Computed values

r²SCAN predicts that Ni2CuZn (#123) has a permittivity at 633 nm (ε1) of -7.4 and a permittivity at 633 nm (ε2) of 19.

r²SCAN predicts that Hf3Pd2Zn3 (#189) has a permittivity at 633 nm (ε1) of -7.1 and a permittivity at 633 nm (ε2) of 22.

r²SCAN gives PdCu2Au2Zn2 (#12) a permittivity at 633 nm (ε1) of -12 and a permittivity at 633 nm (ε2) of 8.6.

r²SCAN predicts that Nb5ZnSb2 (#140) has a permittivity at 633 nm (ε1) of -1.9 and a permittivity at 633 nm (ε2) of 24.

r²SCAN gives RhCu8 (#139) a permittivity at 633 nm (ε1) of -11 and a permittivity at 633 nm (ε2) of 17.

r²SCAN predicts that MgTiCu4Al2 (#123) has a permittivity at 633 nm (ε1) of 0.36 and a permittivity at 633 nm (ε2) of 18.

r²SCAN gives U2SeS (R-3m) a permittivity at 633 nm (ε1) of -3.3 and a permittivity at 633 nm (ε2) of 13.

r²SCAN gives Fe3Pt2 (I4/mmm) a permittivity at 633 nm (ε1) of 0.45 and a permittivity at 633 nm (ε2) of 29.

r²SCAN predicts that ZrTi3Sb2P2 (#156) has a permittivity at 633 nm (ε1) of 5.0 and a permittivity at 633 nm (ε2) of 16.

r²SCAN predicts that Ti2NbSi6 (C222) has a permittivity at 633 nm (ε1) of 11 and a permittivity at 633 nm (ε2) of 17.

r²SCAN predicts that Ca3Zn2Ga4 (#12) has a permittivity at 633 nm (ε1) of -3.9 and a permittivity at 633 nm (ε2) of 19.

r²SCAN gives Ca3CuAg (#11) a permittivity at 633 nm (ε1) of -11 and a permittivity at 633 nm (ε2) of 7.2.

r²SCAN predicts that Zr2MnAl (#123) has a permittivity at 633 nm (ε1) of -8.8 and a permittivity at 633 nm (ε2) of 20.

r2SCAN+rVV10 predicts that Th3P4-type Nd3Te4 has a permittivity at 633 nm (ε1) of 11 and a permittivity at 633 nm (ε2) of 2.8.

r²SCAN predicts that SrAgIn5 (#123) has a permittivity at 633 nm (ε1) of -21 and a permittivity at 633 nm (ε2) of 18.

r²SCAN predicts that MgZn4Ga2 (P-1) has a permittivity at 633 nm (ε1) of -29 and a permittivity at 633 nm (ε2) of 38.